{"formula": "Hf₆Se₁₀TeS", "case": "2D slab", "xc": "DFT-PBE", "mixing energy relative to isostructural Hf₃Se₅Te and Hf₃Se₅S sheets [meV per atom]": -0.324}